DFT results

[hybrid DFT (HSE06)] NiTi11O24 (space group Pmma, #51): calculated band gap = 1.9 eV
[hybrid DFT (HSE06)] Bi2Zr6O15 (space group Pc): calculated band gap = 3.3 eV
[r²SCAN+rVV10] CaHgSn2As2 (space group P-3m1, #164): calculated band gap = 0.0 eV
[DFT (r2SCAN)] Cu3Nb7O19 (space group P63/m): calculated band gap = 0.8 eV
[hybrid DFT (HSE06)] YBi22MoAs8Te24 (space group Cm, #8): calculated band gap = 0.4 eV
[rev-vdW-DF2] Zr2N3H2 (space group R-3m): calculated band gap = 0.0 eV
[hybrid DFT (HSE06)] AlMo3Si2(NH)2(OH)N6 (space group Cm, #8): calculated band gap = 1.8 eV
[hybrid DFT (HSE06)] V2Mn3As3 (space group P63/mcm): calculated band gap = 0.0 eV
[hybrid DFT (HSE06)] TeSe2 (space group P-3m1, #164): calculated band gap = 0.4 eV
[HSE06+D3] TlYS2 (space group R-3m): calculated band gap = 2.0 eV
[hybrid DFT (HSE06)] Sr9Bi2Te6 (space group P-4m2, #115): calculated band gap = 0.8 eV
[DFT (r2SCAN)] HfTi2Al (space group I4/mmm, #139): calculated band gap = 0.0 eV
[G0W0 with spin-orbit coupling] HgAl2SiAs4 (space group I-42m, #121): calculated band gap = 1.9 eV
[hybrid DFT (HSE06)] Sr2CaO3 (space group Fddd, #70): calculated band gap = 4.9 eV
[r²SCAN+rVV10] AgZnAuSiS4 (space group I-4, #82): calculated band gap = 1.6 eV
[hybrid DFT (HSE06)] TlBi4V5W4O32 (space group P1, #1): calculated band gap = 2.1 eV
[HSE06+D3] CaIn2Se4 (space group Fddd, #70): calculated band gap = 2.5 eV
[hybrid DFT (HSE06)] gallium nitride (space group P4/nmm, #129): calculated band gap = 2.1 eV; vs observed: GaN (P63mc): band gap 3.4 eV (bulk)
[DD-r²SCANH] Li3Mg2Be2Al3S10 (space group P21, #4): calculated band gap = 6.2 eV
[DFT (r2SCAN)] W5Mo2Ge2 (space group I4/mmm, #139): calculated band gap = 0.0 eV
[hybrid DFT (HSE06)] ZnAl4As2Se4 (space group C222): calculated band gap = 2.6 eV
[hybrid DFT (HSE06)] Cs2Ba2SrO4 (space group P-3m1): calculated band gap = 2.6 eV
[hybrid DFT (HSE06)] AgCu3I4 (space group P-43m, #215): calculated band gap = 2.5 eV
[DFT (r2SCAN)] K2NaRuO5 (space group P31, #144): calculated band gap = 0.5 eV
[hybrid DFT (HSE06)] PbSiO4 (space group I41/amd, #141): calculated band gap = 2.0 eV
[DFT (r2SCAN)] Mg3Pd4Sb (space group Im-3m, #229): calculated band gap = 0.0 eV
[r²SCAN+rVV10] tin telluride (space group P63/mmc, #194): calculated band gap = 0.0 eV; vs observed: SnTe (NaCl type, Fm-3m): band gap 0.18 eV (at L)
[HSE06 with spin-orbit coupling] boron phosphide (space group P42/mnm, #136): calculated band gap = 1.1 eV; vs observed: BP (adamantine, F-43m): band gap 2.0 eV (300 K)
[hybrid DFT (HSE06)] Li2Mo3Te4 (space group R3, #146): calculated band gap = 1.5 eV
[r²SCAN+U] Ni31FeO32 (space group Pm-3m, #221): calculated band gap = 2.1 eV
[DFT (r2SCAN)] Ba2NiPt2 (space group P-3m1, #164): calculated band gap = 0.0 eV
[HSEsol] Cs16Ag7In8RhCl48 (space group Fm-3m, #225): calculated band gap = 1.4 eV